Relaxed structures from a DFT study of interstitial H near the interface of SiO2 on the polar faces of GaN

They can include metastable forms and reference structures, such as a clean host or a free molecule. Learned potentials proposed many of the starting structures, and made any amorphous part.

A periodic cell (Ga79H7N75O73Si33, charge +1), relaxed in r2SCAN:
267
Lattice="11.4786 0 0 -0.4415 11.4701 0 0.483 -0.349 25.1699" pbc="T T T"
N 2.29 8.85 0.431
N 8.445 7.203 0.51
N 4.579 11.114 0.598
N 9.368 4.184 0.693
N 6.236 4.881 0.74
N 3.21 5.733 0.707
N 0.105 6.482 0.708
N 5.397 8.011 0.68
N 1.875 0.464 0.838
N 0.996 3.469 0.842
N 10.696 9.563 0.819
N 7.706 10.355 0.84
N 10.3 1.19 0.902
N 7.183 1.925 0.892
N 4.095 2.722 0.96
Ga 10.24 7.735 1.248
Ga 4.059 9.347 1.212
Ga 3.704 0.883 1.346
Ga 8.001 5.432 1.264
Ga 1.867 7.061 1.258
Ga 7.183 8.549 1.321
Ga 1.014 10.092 1.31
Ga 6.744 0.114 1.381
Ga 8.962 2.433 1.43
Ga 2.748 3.996 1.429
Ga 11.109 4.74 1.354
Ga 4.984 6.202 1.365
Ga 0.55 1.705 1.494
Ga 5.865 3.186 1.518
Ga 9.44 10.889 1.487
N 1.882 7.039 3.242
N 10.235 7.769 3.238
N 4.076 9.311 3.214
N 6.735 0.115 3.341
N 3.662 0.885 3.327
N 11.13 4.718 3.313
N 8.042 5.489 3.253
N 4.97 6.25 3.307
N 7.173 8.53 3.274
N 1.006 10.065 3.274
N 0.567 1.672 3.416
N 8.935 2.433 3.384
N 5.851 3.186 3.434
N 2.75 3.972 3.363
N 9.401 10.84 3.411
Ga 3.2 5.764 3.939
Ga 0.104 6.516 3.895
Ga 8.491 7.254 3.927
Ga 5.397 8.042 3.913
Ga 2.332 8.808 3.918
Ga 10.725 9.533 3.935
Ga 1.895 0.371 3.956
Ga 10.27 1.164 4.014
Ga 7.174 1.895 4.001
Ga 4.066 2.674 3.994
Ga 0.983 3.47 3.989
Ga 9.359 4.234 3.955
Ga 6.299 4.991 3.973
Ga 7.619 10.309 3.961
Ga 4.527 11.073 3.951
N 1.877 0.367 5.915
N 7.157 1.903 5.941
N 0.981 3.451 5.924
N 9.356 4.232 5.91
N 6.287 4.989 5.925
N 3.213 5.747 5.89
N 0.111 6.508 5.874
N 8.489 7.263 5.894
N 5.41 8.034 5.891
N 2.334 8.81 5.885
N 10.728 9.541 5.892
N 7.619 10.309 5.92
N 4.528 11.075 5.92
N 10.267 1.15 5.964
N 4.06 2.679 5.951
Ga 3.635 0.878 6.544
Ga 0.574 1.66 6.549
Ga 8.922 2.44 6.527
Ga 5.841 3.202 6.547
Ga 2.734 3.981 6.549
Ga 11.131 4.718 6.523
Ga 1.891 7.02 6.496
Ga 10.254 7.775 6.526
Ga 9.398 10.804 6.533
Ga 6.741 0.114 6.554
Ga 8.038 5.495 6.58
Ga 4.966 6.256 6.563
Ga 7.172 8.532 6.557
Ga 4.095 9.293 6.557
Ga 0.997 10.061 6.553
N 1.917 7.017 8.431
N 6.75 0.117 8.518
N 3.625 0.877 8.508
N 0.583 1.651 8.512
N 8.903 2.436 8.46
N 5.827 3.207 8.503
N 2.703 3.987 8.5
N 11.125 4.693 8.475
N 4.97 6.249 8.536
N 10.247 7.773 8.487
N 7.183 8.536 8.529
N 4.11 9.289 8.54
N 0.996 10.06 8.535
N 9.417 10.789 8.49
N 8.018 5.489 8.55
Ga 10.246 1.153 9.002
Ga 0.145 6.498 8.992
Ga 7.15 1.926 9.119
Ga 4.033 2.707 9.05
Ga 9.356 4.201 9.122
Ga 2.316 8.769 9.125
Ga 4.536 11.101 9.098
Ga 1.871 0.366 9.182
Ga 0.96 3.438 9.177
Ga 6.253 4.966 9.224
Ga 3.199 5.746 9.181
Ga 8.496 7.262 9.188
Ga 5.448 8.004 9.188
Ga 10.728 9.519 9.19
Ga 7.657 10.319 9.155
N 10.207 1.163 10.884
N 0.213 6.498 10.861
N 3.971 2.722 10.954
N 7.11 1.933 11.075
N 9.34 4.188 11.069
N 3.214 5.726 11.123
N 2.353 8.768 11.08
N 7.719 10.348 11.111
N 4.524 11.116 11.103
N 1.881 0.366 11.242
N 0.889 3.406 11.219
N 6.206 4.936 11.247
N 8.494 7.248 11.174
N 5.474 8.028 11.217
N 10.773 9.464 11.247
Ga 4.108 9.303 11.46
Ga 3.682 0.977 11.601
Ga 11.089 4.821 11.595
Ga 6.784 0.139 11.696
Ga 0.407 1.551 11.692
Ga 8.905 2.397 11.658
Ga 5.712 3.104 11.695
Ga 10.334 7.575 11.655
Ga 9.521 10.886 11.66
Ga 2.701 3.96 11.804
Ga 8.006 5.431 11.771
Ga 1.877 6.973 11.782
Ga 4.913 6.252 11.94
Ga 7.259 8.598 11.874
Ga 1.077 10.002 11.9
O 10.626 6.03 13.053
O 10.974 0.334 13.176
O 4.921 2.129 13.242
H 2.729 3.836 13.342
H 1.676 6.933 13.296
O 8.95 2.006 13.436
O 6.665 -0.115 13.46
O 8.171 5.311 13.572
O 1.517 9.8 13.648
O 7.398 8.951 13.668
O 4.853 6.41 13.777
Si 9.841 0.935 14.24
Si 9.597 5.594 14.241
Si 7.096 10.371 14.389
O 8.522 11.126 14.745
Si 5.136 2.416 14.794
O 6.086 3.699 14.935
O 3.183 8.094 14.92
Si 2.401 9.516 14.944
O 10.143 4.272 14.982
O 3.568 10.667 14.989
Si 3.998 6.716 15.102
O 2.902 5.471 15.252
O 9.636 6.848 15.269
O 10.605 1.69 15.459
O 3.565 2.843 15.569
O 0.993 3.511 15.672
O 6.138 10.24 15.711
O 5.453 1.207 15.789
Si 10.878 3.213 15.935
Si 2.428 4.143 15.968
Si 4.777 11.054 15.998
O 7.393 5.886 16.066
Si 6.82 4.368 16.23
H 3.517 2.219 16.318
O 1.542 9.592 16.298
O 4.806 6.8 16.54
Si 8.557 6.99 16.451
O 7.93 3.321 16.737
O 8.216 8.564 16.659
O 10.515 9.925 16.87
O 5.641 4.475 17.344
O 10.381 3.362 17.482
O 2.599 4.197 17.534
Si 0.507 9.622 17.516
Si 9.036 9.696 17.503
O 4.269 10.815 17.506
O 8.115 11.016 17.694
Si 5.296 5.98 17.88
O 9.152 6.513 17.877
Si 8.854 3.232 18.083
O 0.528 8.191 18.298
O 0.945 10.82 18.536
O 6.63 6.475 18.695
O 8.603 1.853 18.86
O 4.076 5.876 18.928
Si 4.898 -0.145 19.039
Si 8.027 0.352 19.017
Si 2.761 4.929 18.97
O 9.383 9.23 19.021
O 8.391 4.409 19.102
Si 8.169 6.02 19.076
O 6.433 0.332 19.157
O 3.992 1.2 19.224
O 1.468 5.845 19.239
Si 0.995 7.353 19.612
O 2.944 3.684 19.95
O 4.043 10.091 20.02
Si 1.211 -0.105 20.066
O 2.277 8.107 20.23
O 1.657 1.442 20.257
Si 3.144 2.119 20.282
Si 9.444 10.134 20.377
O 8.158 11.106 20.357
O 8.616 6.671 20.468
O 10.71 11.132 20.475
O 11.242 7.182 20.663
Si 2.886 9.42 20.96
O 1.707 10.523 21.07
Si 9.785 7.401 21.325
O 9.497 8.987 21.496
O 3.987 2.185 21.645
O 5.346 0.028 22.329
O 3.252 8.947 22.472
Si 4.837 1.468 22.806
O 9.672 6.765 22.831
O 5.729 8.949 23.393
O 4.915 4.463 23.492
O 11.056 4.584 23.528
O 2.322 5.03 23.544
O 1.132 7.635 23.487
O 6.048 2.231 23.57
O 9.768 2.223 23.607
O 8.36 4.418 23.622
O 6.968 6.554 23.646
O 1.108 1.181 23.714
O 7.78 -0.254 23.795
O 4.267 6.903 23.789
O 8.311 8.628 23.826
Si 2.287 8.696 23.779
O 9.903 10.647 23.82
Ga 5.594 10.686 23.778
O 3.684 1.035 23.93
Ga 0.759 5.889 23.919
Si 8.522 7.043 23.942
O 1.629 10.192 23.868
Si 9.785 3.763 24.037
Ga 6.6 4.003 23.961
Ga 10.844 0.889 24.099
Si 3.77 5.373 24.079
Si 5.728 7.55 24.078
Si 2.299 0.274 24.247
Si 8.436 10.163 24.239
H 7.635 1.544 25.036
H 1.488 3.065 24.988
H 11.123 9.336 24.972
H 4.657 2.398 25.115

A periodic cell (Ga79H7N75O73Si33, charge +1), relaxed in r2SCAN:
267
Lattice="11.4786 0 0 -0.4415 11.4701 0 0.483 -0.349 25.1699" pbc="T T T"
N 2.314 8.863 0.445
N 8.468 7.216 0.522
N 4.606 11.135 0.612
N 9.395 4.198 0.712
N 3.235 5.75 0.728
N 0.129 6.495 0.732
N 5.42 8.031 0.696
N 6.261 4.898 0.753
N 10.723 9.58 0.837
N 1.903 0.48 0.858
N 10.329 1.202 0.916
N 7.213 1.942 0.904
N 1.024 3.485 0.861
N 7.734 10.374 0.857
N 4.127 2.739 0.977
Ga 4.085 9.368 1.222
Ga 8.027 5.446 1.275
Ga 1.893 7.079 1.271
Ga 10.265 7.752 1.261
Ga 7.21 8.566 1.332
Ga 1.044 10.106 1.324
Ga 6.771 0.132 1.392
Ga 3.733 0.9 1.359
Ga 8.993 2.446 1.444
Ga 2.778 4.012 1.444
Ga 11.135 4.754 1.373
Ga 5.012 6.221 1.376
Ga 0.577 1.72 1.508
Ga 5.898 3.204 1.531
Ga 9.469 10.905 1.504
N 4.112 9.335 3.228
N 3.699 0.906 3.344
N 11.166 4.739 3.336
N 8.081 5.509 3.268
N 5.009 6.273 3.321
N 1.918 7.065 3.257
N 10.27 7.793 3.256
N 7.211 8.553 3.289
N 1.042 10.088 3.292
N 6.775 0.138 3.357
N 0.603 1.694 3.433
N 8.975 2.452 3.4
N 5.894 3.206 3.448
N 2.788 3.995 3.381
N 9.44 10.862 3.43
Ga 3.238 5.792 3.947
Ga 0.142 6.541 3.905
Ga 8.527 7.275 3.941
Ga 5.436 8.067 3.925
Ga 2.371 8.833 3.931
Ga 1.932 0.394 3.97
Ga 10.31 1.186 4.033
Ga 7.217 1.916 4.019
Ga 4.11 2.697 4
Ga 1.021 3.49 4.004
Ga 9.394 4.253 3.972
Ga 6.338 5.014 3.985
Ga 10.763 9.557 3.953
Ga 7.658 10.331 3.976
Ga 4.568 11.094 3.962
N 1.924 0.396 5.936
N 1.028 3.476 5.945
N 9.398 4.25 5.931
N 6.336 5.016 5.938
N 3.26 5.786 5.898
N 0.158 6.539 5.885
N 8.533 7.286 5.911
N 5.457 8.066 5.904
N 2.382 8.843 5.902
N 10.775 9.572 5.916
N 7.669 10.335 5.939
N 4.581 11.101 5.934
N 10.318 1.176 5.988
N 7.213 1.928 5.962
N 4.116 2.709 5.955
Ga 3.691 0.91 6.541
Ga 2.793 4.014 6.538
Ga 11.173 4.752 6.524
Ga 1.937 7.055 6.508
Ga 10.297 7.802 6.535
Ga 6.793 0.14 6.574
Ga 0.621 1.686 6.572
Ga 8.976 2.458 6.562
Ga 5.898 3.229 6.559
Ga 8.085 5.519 6.6
Ga 5.018 6.287 6.569
Ga 7.22 8.559 6.574
Ga 4.144 9.323 6.574
Ga 1.048 10.089 6.57
Ga 9.444 10.836 6.557
N 1.965 7.065 8.449
N 6.812 0.146 8.536
N 3.695 0.92 8.499
N 8.974 2.445 8.507
N 5.898 3.235 8.514
N 2.779 4.036 8.481
N 11.168 4.739 8.472
N 5.033 6.286 8.54
N 10.294 7.806 8.494
N 7.238 8.566 8.546
N 9.47 10.827 8.52
N 0.644 1.687 8.558
N 8.075 5.509 8.576
N 4.165 9.324 8.562
N 1.057 10.096 8.567
Ga 0.191 6.539 9.002
Ga 10.309 1.167 9.072
Ga 4.1 2.746 9.052
Ga 1.035 3.518 9.123
Ga 9.413 4.219 9.149
Ga 4.594 11.145 9.117
Ga 1.971 0.403 9.171
Ga 7.207 1.949 9.153
Ga 6.302 4.995 9.243
Ga 3.261 5.795 9.172
Ga 8.547 7.289 9.203
Ga 5.505 8.036 9.208
Ga 2.384 8.807 9.152
Ga 10.772 9.547 9.194
Ga 7.71 10.345 9.19
N 4.038 2.781 10.937
N 0.259 6.535 10.873
N 10.337 1.162 10.998
N 7.179 1.955 11.112
N 0.987 3.519 11.142
N 9.405 4.183 11.1
N 3.27 5.805 11.1
N 7.782 10.368 11.141
N 4.583 11.177 11.087
N 8.546 7.269 11.189
N 5.53 8.061 11.236
N 2.431 8.832 11.151
N 10.827 9.475 11.222
N 1.997 0.424 11.297
N 6.246 4.972 11.267
Ga 0.588 1.7 11.467
Ga 4.209 9.375 11.488
Ga 11.142 4.861 11.61
Ga 6.845 0.159 11.739
Ga 3.824 1.071 11.739
Ga 8.979 2.394 11.726
Ga 5.771 3.132 11.722
Ga 10.378 7.592 11.669
Ga 2.794 4.038 11.777
Ga 8.054 5.446 11.772
Ga 1.925 7.004 11.79
Ga 1.107 10.053 11.788
Ga 9.566 10.866 11.761
Ga 7.31 8.618 11.91
Ga 4.948 6.294 11.971
O 10.656 6.021 13.081
O 4.885 2.011 13.194
H 2.774 3.95 13.3
H 1.662 6.977 13.293
O 10.753 -0.157 13.432
O 8.905 1.772 13.426
O 6.084 11.14 13.426
O 8.19 5.279 13.56
O 7.425 8.885 13.718
O 4.717 6.451 13.792
O 1.2 9.81 13.774
H 0.362 10.24 14.074
Si 9.615 5.528 14.251
Si 9.711 0.731 14.359
Si 6.953 10.255 14.459
Si 4.928 2.394 14.798
O 6.019 3.611 14.851
O 10.119 4.152 14.912
O 3.4 10.64 14.94
O 2.995 8.052 14.951
O 8.243 11.112 14.992
Si 3.847 6.65 15.134
Si 2.295 9.475 15.071
O 3.475 2.87 15.32
O 2.76 5.437 15.303
O 9.622 6.752 15.312
O 10.55 1.574 15.465
O 5.393 1.141 15.703
O 0.943 3.414 15.671
O 5.898 10.081 15.698
Si 10.849 3.111 15.914
Si 2.443 3.969 15.927
O 7.316 5.822 16.012
Si 4.628 11.045 15.973
Si 6.725 4.297 16.149
Si 8.48 6.901 16.439
O 1.391 9.632 16.354
O 4.692 6.777 16.546
O 8.128 8.477 16.643
O 7.843 3.27 16.687
O 10.387 9.892 16.853
O 5.548 4.425 17.261
O 10.289 3.285 17.442
O 2.571 4.075 17.51
Si 8.905 9.633 17.491
O 4.09 10.811 17.473
Si 0.346 9.612 17.581
O 7.937 10.907 17.696
Si 5.199 5.904 17.854
O 9.057 6.438 17.875
Si 8.759 3.158 18.032
O 0.43 8.164 18.305
O 0.767 10.81 18.59
O 6.539 6.384 18.677
O 8.496 1.771 18.801
Si 2.666 4.837 18.917
O 3.996 5.774 18.917
Si 4.752 -0.17 19.013
Si 7.886 0.289 18.998
O 9.315 9.206 19.008
O 6.293 0.288 19.131
O 8.302 4.319 19.077
Si 8.074 5.928 19.065
O 1.38 5.79 19.157
O 3.857 1.16 19.259
Si 0.917 7.281 19.586
O 2.782 3.639 19.974
O 3.913 10.055 19.99
Si 1.083 -0.151 20.141
O 2.206 8.017 20.219
Si 3.04 2.089 20.32
O 8.025 11.048 20.341
O 1.567 1.373 20.383
Si 9.326 10.094 20.378
O 8.538 6.578 20.46
O 11.165 7.124 20.642
O 10.577 11.105 20.551
Si 2.789 9.348 20.938
O 1.567 10.399 21.084
Si 9.703 7.34 21.295
O 9.375 8.92 21.47
O 3.946 2.189 21.652
O 5.34 0.041 22.331
O 3.222 8.903 22.442
Si 4.831 1.487 22.796
O 9.636 6.743 22.821
O 5.719 8.97 23.412
O 4.927 4.477 23.514
O 11.069 4.601 23.546
O 1.115 7.658 23.528
O 6.056 2.246 23.552
O 9.79 2.232 23.63
O 8.374 4.419 23.647
O 2.334 5.049 23.573
O 1.13 1.189 23.736
O 6.97 6.565 23.665
O 7.799 -0.244 23.807
O 4.276 6.92 23.812
Si 2.299 8.7 23.783
O 9.923 10.65 23.83
Ga 5.609 10.714 23.776
Ga 0.77 5.905 23.938
O 8.316 8.636 23.856
O 1.679 10.21 23.882
O 3.706 1.062 23.955
Ga 6.612 4.009 23.967
Si 8.525 7.049 23.954
Ga 10.866 0.893 24.108
Si 9.803 3.773 24.054
Si 3.785 5.389 24.099
Si 5.737 7.57 24.093
Si 2.329 0.29 24.267
Si 8.455 10.173 24.254
H 7.671 1.561 25.047
H 1.516 3.084 25.006
H 11.149 9.351 24.989
H 4.685 2.411 25.13

A periodic cell (Ga79H7N75O73Si33, charge +1), relaxed in r2SCAN:
267
Lattice="11.4786 0 0 -0.4415 11.4701 0 0.483 -0.349 25.1699" pbc="T T T"
N 2.292 8.865 0.438
N 8.45 7.221 0.52
N 4.589 11.133 0.597
N 9.376 4.199 0.699
N 6.245 4.9 0.743
N 3.218 5.751 0.714
N 0.11 6.494 0.719
N 5.406 8.035 0.683
N 1.006 3.485 0.849
N 10.703 9.58 0.826
N 7.717 10.375 0.841
N 1.88 0.476 0.851
N 10.311 1.204 0.905
N 7.194 1.943 0.893
N 4.108 2.741 0.967
Ga 4.067 9.368 1.212
Ga 3.714 0.901 1.343
Ga 8.01 5.448 1.268
Ga 1.874 7.077 1.261
Ga 10.248 7.752 1.254
Ga 7.192 8.57 1.327
Ga 1.02 10.106 1.323
Ga 6.753 0.133 1.38
Ga 8.974 2.448 1.434
Ga 2.759 4.014 1.434
Ga 11.117 4.753 1.362
Ga 4.995 6.223 1.365
Ga 0.559 1.722 1.501
Ga 5.879 3.205 1.522
Ga 9.449 10.907 1.493
N 1.898 7.064 3.244
N 10.251 7.793 3.244
N 4.092 9.335 3.215
N 6.754 0.139 3.343
N 3.679 0.907 3.329
N 11.147 4.739 3.322
N 8.062 5.511 3.258
N 4.99 6.274 3.308
N 7.191 8.555 3.279
N 1.021 10.088 3.284
N 0.583 1.696 3.423
N 8.955 2.453 3.388
N 5.873 3.208 3.437
N 2.767 3.995 3.369
N 9.419 10.864 3.417
Ga 3.219 5.791 3.936
Ga 0.121 6.54 3.895
Ga 8.508 7.277 3.932
Ga 5.416 8.067 3.914
Ga 2.351 8.832 3.921
Ga 10.741 9.557 3.944
Ga 1.913 0.395 3.959
Ga 10.289 1.187 4.023
Ga 7.196 1.917 4.006
Ga 4.089 2.697 3.99
Ga 1.001 3.492 3.995
Ga 9.375 4.254 3.962
Ga 6.318 5.015 3.975
Ga 7.638 10.333 3.967
Ga 4.547 11.096 3.95
N 1.902 0.398 5.921
N 7.19 1.929 5.947
N 4.093 2.71 5.944
N 1.007 3.478 5.933
N 9.378 4.253 5.918
N 6.316 5.017 5.926
N 3.24 5.783 5.885
N 0.136 6.539 5.872
N 8.513 7.288 5.9
N 5.437 8.065 5.891
N 2.36 8.842 5.887
N 10.752 9.573 5.901
N 7.647 10.336 5.926
N 4.557 11.104 5.92
N 10.296 1.177 5.975
Ga 3.666 0.91 6.534
Ga 8.953 2.462 6.546
Ga 5.875 3.23 6.547
Ga 2.77 4.014 6.531
Ga 11.152 4.753 6.517
Ga 1.915 7.052 6.492
Ga 10.278 7.804 6.528
Ga 9.423 10.836 6.548
Ga 6.769 0.142 6.559
Ga 0.6 1.687 6.56
Ga 8.065 5.521 6.588
Ga 4.996 6.287 6.558
Ga 7.199 8.56 6.561
Ga 4.123 9.323 6.558
Ga 1.024 10.091 6.555
N 1.944 7.057 8.427
N 6.786 0.147 8.519
N 3.666 0.92 8.493
N 0.62 1.688 8.54
N 8.946 2.454 8.486
N 5.872 3.237 8.502
N 2.754 4.034 8.475
N 11.148 4.739 8.465
N 5.011 6.284 8.529
N 10.276 7.81 8.486
N 7.217 8.566 8.533
N 4.144 9.323 8.54
N 1.03 10.099 8.539
N 9.448 10.827 8.508
N 8.055 5.513 8.562
Ga 10.281 1.175 9.048
Ga 4.076 2.748 9.041
Ga 0.173 6.54 8.994
Ga 7.184 1.95 9.135
Ga 1.009 3.51 9.123
Ga 9.391 4.223 9.138
Ga 2.351 8.806 9.124
Ga 4.569 11.142 9.095
Ga 1.936 0.397 9.169
Ga 6.285 4.996 9.229
Ga 3.239 5.794 9.162
Ga 8.529 7.292 9.191
Ga 5.482 8.036 9.191
Ga 10.758 9.553 9.196
Ga 7.687 10.348 9.171
N 4.019 2.783 10.934
N 0.245 6.54 10.866
N 10.29 1.18 10.961
N 7.152 1.951 11.092
N 0.959 3.508 11.145
N 9.383 4.195 11.088
N 3.255 5.797 11.093
N 2.39 8.823 11.084
N 7.748 10.374 11.121
N 4.552 11.167 11.073
N 8.529 7.274 11.176
N 5.505 8.063 11.223
N 10.808 9.487 11.222
N 1.957 0.42 11.275
N 6.238 4.968 11.253
Ga 4.154 9.359 11.444
Ga 0.539 1.682 11.483
Ga 11.124 4.867 11.597
Ga 6.809 0.157 11.713
Ga 3.777 1.062 11.674
Ga 8.948 2.406 11.712
Ga 5.755 3.131 11.704
Ga 10.365 7.611 11.657
Ga 9.539 10.879 11.734
Ga 2.764 4.036 11.772
Ga 8.041 5.455 11.768
Ga 1.916 7.021 11.769
Ga 4.941 6.287 11.948
Ga 7.289 8.623 11.883
Ga 1.089 10.043 11.87
O 10.659 6.04 13.07
O 4.898 2.03 13.205
H 2.75 3.948 13.297
H 1.718 6.981 13.287
O 10.7 -0.026 13.352
O 8.851 1.885 13.447
O 6.057 11.164 13.42
O 8.193 5.317 13.561
O 1.511 9.802 13.646
O 7.436 8.918 13.692
O 4.796 6.399 13.784
Si 9.621 5.565 14.244
Si 9.687 0.812 14.321
Si 6.971 10.289 14.417
Si 4.974 2.432 14.792
O 6.075 3.619 14.884
O 10.135 4.205 14.933
O 3.233 8.117 14.985
Si 2.238 9.356 14.972
O 8.227 11.176 14.97
H 3.238 0.076 15.093
Si 3.962 6.642 15.137
O 3.338 10.742 15.152
O 3.507 2.87 15.328
O 2.825 5.47 15.312
O 9.642 6.793 15.305
O 10.552 1.622 15.438
O 0.979 3.446 15.646
O 5.407 1.167 15.73
O 5.911 10.074 15.671
Si 10.88 3.146 15.899
Si 2.478 3.998 15.915
O 7.39 5.787 16.052
Si 4.769 11.09 16.113
Si 6.796 4.269 16.192
O 1.373 9.46 16.292
O 4.806 6.737 16.549
Si 8.524 6.906 16.456
O 7.901 3.222 16.718
O 8.128 8.474 16.656
O 10.391 9.891 16.912
O 5.626 4.389 17.313
O 10.36 3.304 17.445
O 2.61 4.085 17.498
Si 8.904 9.617 17.523
Si 0.376 9.571 17.556
O 4.247 10.82 17.586
O 7.94 10.901 17.739
Si 5.277 5.88 17.877
O 9.122 6.455 17.888
Si 8.842 3.151 18.052
O 0.43 8.163 18.357
O 0.891 10.791 18.506
O 6.607 6.372 18.706
O 8.614 1.767 18.84
Si 2.718 4.843 18.908
O 4.052 5.773 18.916
O 9.269 9.146 19.034
Si 4.861 -0.159 19.14
Si 7.973 0.302 19.064
O 8.38 4.32 19.082
Si 8.15 5.929 19.08
O 1.437 5.798 19.154
O 6.383 0.35 19.251
O 3.926 1.146 19.323
Si 0.965 7.274 19.614
O 2.832 3.642 19.959
Si 1.159 -0.161 20.054
O 4.02 10.029 20.055
O 2.258 8.024 20.226
O 1.585 1.381 20.303
Si 3.058 2.095 20.329
Si 9.388 10.057 20.38
O 8.113 11.046 20.394
O 10.656 11.054 20.437
O 8.608 6.57 20.48
O 11.237 7.078 20.69
Si 2.842 9.347 20.958
O 1.646 10.433 21.035
Si 9.771 7.32 21.327
O 9.488 8.909 21.491
O 3.906 2.201 21.694
O 5.333 0.054 22.32
O 3.222 8.914 22.474
Si 4.815 1.487 22.812
O 9.661 6.735 22.853
O 5.722 8.968 23.39
O 4.917 4.479 23.498
O 11.066 4.58 23.535
O 1.1 7.654 23.517
O 6.037 2.247 23.566
O 9.77 2.228 23.617
O 8.36 4.415 23.628
O 2.324 5.055 23.554
O 1.119 1.196 23.724
O 6.969 6.569 23.656
O 7.783 -0.242 23.792
O 4.273 6.919 23.8
O 8.317 8.641 23.83
Si 2.271 8.702 23.793
Ga 5.595 10.71 23.765
O 9.908 10.659 23.813
Ga 0.753 5.898 23.927
O 1.635 10.207 23.869
O 3.698 1.032 23.964
Si 9.788 3.769 24.043
Ga 6.6 4.014 23.963
Si 8.521 7.056 23.956
Ga 10.854 0.899 24.102
Si 3.774 5.391 24.086
Si 5.731 7.571 24.081
Si 8.442 10.178 24.239
Si 2.304 0.283 24.263
H 7.651 1.564 25.036
H 1.497 3.082 24.995
H 11.132 9.351 24.979
H 4.673 2.419 25.122
